We ran DFT (r2SCAN) on PuMo2Si2C (space group P4/mmm, #123) and found that its mean imaginary dielectric constant ε₂ due to interband transitions at wavelengths of 800 to 2500 nm is 37.
When Y6GeC2Se3 (space group C2/m, #12) is calculated with DFT (r2SCAN), the mean imaginary dielectric constant ε₂ due to interband transitions at wavelengths of 800 to 2500 nm is 8.1.